In₂GeS (110) surface in I-42d, #122, thickness t = 6.3 Å
functional: DFT-r2SCAN
computed energy band gap: 0.69 eV

CaRh2Ge2 in I4/mmm, (100) surface, 8.2 Å film
functional: DFT-HSE06
N(E) within ~0.2 eV of EF: 0.299 states/eV per atom

ordered Ba₀.₈Sr₀.₂O in I4/m, #87, As incorporated on the O sublattice (next to 4 Ba and 2 Sr), substituted fraction x = 1/20
functional: DFT-PBEsol
computed widest gap in the density of states around EF: 1.279 eV
computed E_LUMO − E_HOMO: 0.000 eV

Mg₄Pt₅Al in P4/mmm, #123, neutral antisite Pt on the Mg sublattice (site 1 of 2), 40-atom host supercell, chemical potentials taken from the elemental phases
functional: DFT-HSE06
remark: doubtful: it includes the strain energy of another functional's geometry
E_form: 1.55 eV

In₇P₅As₂ in I-4m2, #119, Zn incorporated on the In sublattice (site 2 of 4), substituted fraction x = 1/14
functional: DFT-HSE06
remark: doubtful
computed widest gap in the density of states around EF: 0.883 eV

Pd₅CdP in P4/mmm, #123, neutral antisite Pd on the Cd sublattice, 28-atom host supercell, chemical potentials taken from the elemental phases
functional: DFT-HSE06
remark: doubtful: it includes the strain energy of another functional's geometry
E_form: 1.69 eV

Mg₄FeRh₅ (101) surface in P4/mmm, #123, thickness t = 9.0 Å
functional: DFT-HSE06
remark: doubtful: it includes the strain energy of another functional's geometry
surface energy per unit area: 2.01 J m⁻²

Nb₃Mo₃CN₅ in P3m1, #156, neutral N vacancy (site 5 of 5), 48-atom host supercell, chemical potentials taken from the elemental phases
functional: DFT-r2SCAN
E_form: 2.06 eV